First-principles data

r²SCAN+U predicts that MnHfO4 (space group No. 13) has an energy of formation of -2.82 eV/atom.
r²SCAN+D4 gives Lu(OH)Br2 (space group No. 11) an energy of formation of -2.14 eV/atom.
r²SCAN gives PdPtCuGa (space group No. 119) an energy of formation of -0.52 eV/atom.
r²SCAN gives MgTaNb (space group P4/nmm) an energy of formation of 0.19 eV/atom.
GGA-PBE gives Ru2HfSi (space group Fm-3m) an energy of formation of -0.75 eV/atom.
r²SCAN+rVV10 predicts that NiMnO2 (space group R-3m) has an energy of formation of -1.56 eV/atom.
GGA-PBE predicts that OsBe2 (space group No. 227) has an energy of formation of -0.27 eV/atom.
GGA-PBE predicts that spinel ZnCo2S4 has an energy of formation of -0.53 eV/atom.
r²SCAN predicts that KCuThSe3 (space group P21/m) has an energy of formation of -1.51 eV/atom.
HSE predicts that La3MgGaS7 (space group No. 173) has an energy of formation of -1.99 eV/atom.
r²SCAN+rVV10 predicts that PdBrF (space group No. 59) has an energy of formation of -0.77 eV/atom.
r²SCAN+rVV10 gives YAuSe2 (space group No. 58) an energy of formation of -1.33 eV/atom.